Compound & Symmetry & Case & Theory & Remark & Energy of formation [eV/atom] \\
\hline
Ta4Nb2Mo3W3 & R-3m & 1 + 1 superlattice & r2SCAN+SOC & doubtful: it includes the strain energy of another functional's geometry & 0.03 \\
Sc2TaNbN4 & R3m & 1 + 1 superlattice & WC & doubtful: it includes the strain energy of another functional's geometry & -1.97 \\
Ni2Al & I4/mcm & - & vdW-DF-C09 & doubtful: it includes the strain energy of another functional's geometry & -0.18 \\
Ba$_{2}$Co$_{3}$Rh$_{3}$Pb$_{4}$ & P6/mmm & superlattice, 2/2 stacking & PBEsol & - & 0.05 \\
CsAg$_{2}$I$_{2}$Br & Cmcm & - & SevenNet-l3i5 (machine-learned potential) & - & -0.85 \\
Cu$_{6}$InSn & P$\bar{3}$m1 & superlattice, 2/2 stacking & PBEsol & - & -0.02 \\
Y$_{3}$PSbAs & Pmmn & superlattice, 2/2 stacking & PBEsol & - & -1.46 \\
In2Au4BiSb & Amm2 & 2 + 2 superlattice & BEEF-vdW & - & -0.09 \\
PdRhAl$_{4}$ & P4/mmm & superlattice, 1/1 stacking & PBEsol & - & -0.62 \\
KAuAl$_{2}$O$_{4}$ & P$\bar{3}$m1 & superlattice, 2/2 stacking & MACE-MPA-0 (machine-learned potential) & - & -2.09 \\
RbAlAsH & R3m & - & PET-MAD-S 1.6+D3(BJ) (machine-learned potential) & - & -0.58 \\
SiGeS4 & P21 & - & r2SCAN+D3(BJ) & - & -0.65 \\
Mo3W3Si2 & R32 & 1 + 1 superlattice & PET-OMat-S (machine-learned potential) & - & -0.19 \\
ordered CaPdAlSi$_{0.5}$Ge$_{0.5}$ & Pm & superlattice, 2/2 stacking & r2SCAN & - & -0.64 \\
Ta4VWMn2 & P4/mmm & 2 + 2 superlattice & optB88-vdW & doubtful: it includes the strain energy of another functional's geometry & -0.14 \\
Hf$_{4}$Mo & C2/m & - & PBEsol & - & 0.03 \\
Ti2Cu3Ag3 & P21/m & 2 + 2 superlattice & r2SCAN & - & 0.06 \\
BaPtInGe$_{2}$ & I4mm & - & r2SCAN & - & -0.66 \\
Li$_{2}$LaBiSe$_{4}$ & P2/m & - & r2SCAN+D4 & doubtful: it includes the strain energy of another functional's geometry & -1.41 \\
Cu2GeTeSe2 & Cmc21 & - & rSCAN & - & -0.22 \\
Sr$_{2}$Zn$_{2}$In$_{4}$SnPb & P4mm & superlattice, 1/1 stacking & GAM & doubtful: it includes the strain energy of another functional's geometry & 0.07 \\
BaPt2CuAgAu & Cccm & 1 + 1 superlattice & SOGGA11 & doubtful: it includes the strain energy of another functional's geometry & -0.31 \\
Zr$_{2}$PdPtCu$_{2}$In$_{2}$ & P$\bar{4}$m2 & superlattice, 1/1 stacking & r2SCAN & - & -0.57 \\
Nb$_{6}$InSn & P$\bar{4}$m2 & superlattice, 2/2 stacking & r2SCAN & - & -0.14 \\